r2SCAN+SOC run on MoW8Ir3Pt3Al9 (space group P1) (remark: doubtful: it includes the strain energy of another functional's geometry) finished: formation energy = -0.1 eV atom⁻¹
DFT (PBEsol) run on La3Cr2N6 (space group I4/mmm), (101) surface, 3.7 Å film finished: surface energy = 1.2 J m⁻²
DFT (r2SCAN) run on CoNi2Cu2 (space group P-3m1), (10-10) surface, 8.6 Å film finished: workfunction = 4.4 eV
hybrid DFT (HSE06) run on Ca5MgTeS5 (space group Cm) (remark: doubtful: it includes the strain energy of another functional's geometry) finished: alloy formation enthalpy from the C2/m parent compounds Ca5MgS6 and Ca5MgTe6 = 38.60 meV per atom
DFT (r2SCAN) run on GaAl3PSb3(11-20) surface (space group R3m), thickness t = 10.6 Å finished: E_vac − E_VBM = 5.1 eV
MACE-MPA-0 (machine-learned potential) run on Sc4Ni3PtPd4Zn2Cd2 (space group Fmm2) finished: polycrystalline transverse sound velocity = 1.871 km s⁻¹, elastic Debye temperature θD = 248.7 K
DFT (r2SCAN) run on Cd2MgHg3Zn2S8 (space group C2) finished: calculated density = 5.426 g/cm^3, mean distance to the closest neighbouring atom = 2.414 Å, unit-cell parameter a = 8.142 Å, cell length b = 11.43 Å, lattice parameter c = 8.141 Å, lattice angle β of the conventional cell = 90.03 degrees
DFT (r2SCAN) run on SrSnF6 (space group P312), neutral Li_i, pure-element reservoirs, 24-atom supercell (remark: doubtful) finished: ΔEf = -1.1 eV
hybrid DFT (HSE06) run on CdSnO3 (space group R3c) finished: conduction-band effective mass = 0.21 m_e
DFT (PBEsol) run on LiAgSb2O4 (space group Pm) finished: conduction-band effective mass = 1.12 m_e
rev-vdW-DF2 run on Ag5Bi2O6 (space group P-31m) finished: mean density of states in a window of roughly ±0.4 eV centred on EF = 0.278 states/eV per atom
TASK run on Ga4P2AsSb (space group P-4m2) finished: computed widest band gap in the vicinity of the Fermi level = 1.442 eV, computed gap between the highest occupied and lowest unoccupied levels = 1.442 eV
DFT (r2SCAN) run on Ti3Nb2VN6 (space group Pmm2), Bi_Nb (site 1 of 2), 1 out of 8 finished: unit-cell parameter a = 3.055 Å, cell length b = 4.312 Å, lattice parameter c = 9.144 Å, average bond length at the dopant site (6 nearest neighbors) = 2.311 Å, relative variation of the volume per atom = 2.574 %
r2SCAN+SOC run on Ba4BiSe2 (space group I4_1/amd), neutral v_Bi, pure-element reservoirs, 28-atom supercell finished: ΔEf = 3.8 eV
DFT (r2SCAN) run on ordered Mg0.2Cd0.8O, thin film exposing the (001) face, ≈9 Å thick, Cd → Zn substitution at the outermost Cd sites finished: computed minimum vertical band gap = 1.266 eV
hybrid DFT (HSE06) run on ScZr2Ni2(100) surface (space group P4/mbm), thickness t = 7.3 Å finished: computed energy gap = 0.0 eV
rVV10 run on NiS6F2 (space group C2/m), sheet, 2 layers (remark: not the ground state) finished: E_vac − E_CBM = 5.2 eV
r2SCAN+SOC run on W4Rh5Zn (space group P4/mmm) finished: mean density of states in a window of roughly ±0.2 eV centred on EF = 0.447 states/eV per atom
r2SCAN+SOC run on Y2PdGa (space group P4/mmm) finished: formation energy = -0.8 eV atom⁻¹
DFT (PBEsol) run on Ca2Pd2Ag(100) surface (space group Immm), thickness t = 8.9 Å finished: surface energy = 1.0 J m⁻²
PET-OMAD-S (machine-learned potential) run on Ca5PdAu4 (space group P4/mmm) finished: V/N = 22 Å³ per atom
vdW-DF3-opt1 run on Y2ZrP3 (space group I4/mmm), (100) surface, 3.9 Å film finished: mean density of states in a window of roughly ±0.2 eV centred on EF = 0.332 states/eV per atom
hybrid DFT (HSE06) run on Ag2SnSe3(010) surface (space group Fdd2), thickness t = 12.8 Å finished: computed minimum vertical band gap = 1.103 eV
WC run on alpha-Rb2Te(010) surface, thickness t = 11.0 Å finished: E_vac − E_CBM = 1.1 eV [experimental value: Rb2Te (phase not stated): electron affinity 0.5 eV]
PBEsol+DMFT run on TaV2 Laves phase (space group Fd-3m) finished: maximum dynamically screened moment of a d shell in the paramagnetic state = 0.219 Bohr magnetons, largest instantaneous d-shell magnetic moment = 1.870 Bohr magnetons
DFT (PBEsol) run on La2Pt2Ge3 (space group P2_1/m), Ca_La (9-fold site), 1 out of 8 finished: substitution energy = 0.9 eV
r2SCAN+SOC run on La3Sb (space group Pm-3m), neutral N interstitial, 32-atom cell, Sb-rich (remark: doubtful: it includes the strain energy of another functional's geometry) finished: ΔEf = -2.5 eV
DFT (LDA) run on HfZrC (space group P3m1) finished: mean density of states in a window of roughly ±0.4 eV centred on EF = 0.804 states/eV per atom
r2SCAN+D3(BJ) run on NbMo3S3Se5 (space group Cm), Bi substituting for S (next to 2 Mo and 1 Nb), 1 in 6 finished: unit-cell parameter a = 26.81 Å, cell length b = 3.297 Å, lattice parameter c = 5.658 Å, average bond length at the dopant site (3 nearest neighbors) = 2.936 Å, relative variation of the volume per atom = 2.436 %
PBEsol+SOC run on spinel MnO2(001) surface, thickness t = 4.0 Å (remark: not the ground state) finished: net spin moment = 1.0 Bohr magnetons per atom
r2SCAN+SOC run on TiPd2In(10-10) surface (space group P6_3/mmc), thickness t = 3.8 Å (remark: doubtful: it includes the strain energy of another functional's geometry) finished: surface energy = 1.8 J m⁻²
SevenNet-l3i5 (machine-learned potential) run on ordered CdS0.2Se0.8(100) surface (space group Immm), thickness t = 5.9 Å finished: surface energy = 0.6 J m⁻²